Formula & System & Theory & Remark & Result \\
\hline
NH$_{2}$ adsorbed on O-precovered Ru(10$\bar{1}$5) with 8.9 O atoms per nm² & slab cell with a surface area of 1.35 nm² & optB88-vdW//rev-vdW-DF2 & the same calculation in rev-vdW-DF2 missed its lab check on clean surfaces; the layer rearranges into a higher form than its reference, and a lower one may exist; the search may have missed a lower arrangement of the layer & formation energy (against NH3(g) and H2(g)) -0.88 eV; change in adsorption energy from the clean surface (positive if weaker) 0.40 eV \\
SiHCl2 adsorbed on Mo(111) & - & rev-vdW-DF2 & this method missed its lab check; some starts fell apart, so it may be short-lived & formation energy (against HCl(g), SiH4(g) and H2(g)) -3.89 eV \\